DFT results

Calculations on an ordered monolayer of the carboxylic acid C3H6O2 (R-COOH → RCOO* + H*, R = ethyl, H* on a surface anion) on bare AlN(10-10) (3.24 molecules per nm², 1 per cell) with r2SCAN+rVV10 on rev-vdW-DF2 geometries (remark: not checked against measurements) yield a monolayer formation energy per molecule from the uncoated substrate and the vapor (negative values favorable) of -4.94 eV.
With BEEF-vdW on rev-vdW-DF2 geometries, we obtain for an ordered monolayer of the phosphonic acid C18H39O3P (R-PO(OH)2 → RPO3H* + ½ H2, R = octadecyl) on unmodified platinum (111) (4.28 molecules/nm², 2 per cell) (remark: not checked against measurements) a monolayer formation energy per molecule from the uncoated substrate and the vapor (negative values favorable) of -1.45 eV and a substrate workfunction (WF) before SAM deposition of 5.92 eV.